1. α-cristobalite SiO₂(101) surface with 4.9 single silanol groups/nm², reaction Mg-O-H* + InMe3 → Mg-O-InMe2* + CH4 (next cycle's ligand exchange; following O-H* + MgCp2 → O-Mg(C5H5)* + CpH and then O-Mg(C5H5)* + H2O → O-Mg(OH)* + CpH; the grafted Mg is bonded to two O and one OH of the surface), simulation box cross-sectional area: 1.63 nm2: RPBE//r²SCAN+rVV10 (remark: r2SCAN+rVV10 missed its lab check on barriers; the reference surface relaxed to a lower form; the starting fragment isn't quite the equation's) activation energy from the adsorbed state 0.33 eV, saddle-point energy relative to the reactant asymptote 0.16 eV, reverse activation energy relative to the adsorbed products 1.75 eV
2. Ge(100)-(2×1), with one I on each dimer atom, etch step (*Ge)2(*GeI)GeI + HCl(g) → (*Ge)2GeICl + *GeHI (HCl breaking the Ge-Ge dimer bond), 1.28 nm² cell: HSE06-D3(BJ)//r²SCAN+rVV10 (remark: r2SCAN+rVV10 missed its lab check on barriers) activation energy from the adsorbed state 2.32 eV, saddle-point energy relative to the separated-reactant asymptote 2.08 eV, E_a,rev 1.11 eV